DFT results

Crystal	Case	Method	Remark	O K-edge absorption onset shift relative to the same atom without the defect [eV]	Defect-induced shift of the same atom's O K-edge absorption centroid [eV]
InGaZnO$_4$ in a low-density amorphous state at 5.53 g/cm³	O atom (of a hydroxyl; neighbours In at 2.19 Å (which has 6 O), In at 2.20 Å (6 O); H at 0.965 Å; 0.97 Å from the defect) at interstitial H (charge +1; as a hydroxyl; nearest metals In at 2.7 Å, In at 2.7 Å, Ga at 2.9 Å, In at 3.6 Å and Ga at 4.0 Å)	LAK with a full core hole on r²SCAN geometries	such values missed their lab check; a learned potential made the glass	1.45	0.72